Q: What does r²SCAN+D4 give for As substituting for N (site 2 of 4) in In2AlN3 in R3 (1 in 24)?
A: The substitutional energy is 3.0 eV.

Q: What does PBEsol give for a Tl substitutional on Al (Tl(Al)) in V-phase Sc2AlSi2 (1 in 6)?
A: The DOS within ~0.4 eV of E_F is 0.390 states/eV per atom.

Q: What does SevenNet-0+D3(BJ) (machine-learned potential) give for a P substitutional on N (P(N)) (next to 4 Hf) in LaCuHf2N4 in Cmcm (1 in 16)?
A: The substitutional energy is 2.1 eV.

Task: estimate the HSE06 result for a neutral La-on-Ca antisite (La(Ca)) in Ca2LaFeO6 in R-3 (40-atom cell, from the pure elements) (remark: not the ground state; doubtful: it includes the strain energy of another functional's geometry).
Answer: formation enthalpy -2.1 eV

Q: What does HISS+SOC give for Cu2C2N2SeS in Pm (remark: doubtful: it includes the strain energy of another functional's geometry)?
A: The energy relative to the composition-weighted average of CuCNS and CuCNSe in their R3m forms is 1.817 meV per atom.

Task: estimate the rVV10 result for a sheet of NbFeS5 in P2_1/m (2 layers).
Answer: DOS within ~0.2 eV of E_F 0.443 states/eV per atom, electron spin polarization in an energy window around E_F -60.71 % and maximum site-projected spin moment 1.405 Bohr magnetons

Q: What does HSE12s give for a (110) slab of TiNbV in P4/nmm (4.5 Å film) (remark: doubtful: it includes the strain energy of another functional's geometry)?
A: The surface energy is 2.3 J/m².

Task: estimate the PBEsol result for Te substituting for Sn in chalcopyrite CdSnAs2 in I-42d (1 in 8).
Answer: substitutional energy 1.8 eV

Q: What does HSE06 give for a (10-10) film of Ti6Bi2P (about 12 Å thick (on the ordered crystal's own axes), with Zr for the outermost Ti) (remark: doubtful: the average over energy may be far from the value at the Fermi level itself, and can even change the other way)?
A: The DOS within ~0.2 eV of E_F is 0.464 states/eV per atom.

Q: What does HSE06 give for a Sn substitutional on Pt (Sn(Pt)) (next to 6 Te) in Pt2Te3 in R-3m (1 in 16)?
A: The DOS within ~0.4 eV of E_F is 0.234 states/eV per atom.

Q: What does PBEsol give for a Sb substitutional on Mg (Sb(Mg)) in Mg2CdZn2Te5 in I-4m2 (1 in 6) (remark: doubtful: it relaxed to a cell whose proportions differ from the given one's by over 8%)?
A: The net spin magnetization integrated over the cell is 1 Bohr magnetons and the maximum site-projected spin moment is 0.312 Bohr magnetons.

Task: estimate the PBEsol result for Hf substituting for Zr in ZrPt6Sn in P4/mmm (1 in 4).
Answer: DOS within ~0.4 eV of E_F 0.309 states/eV per atom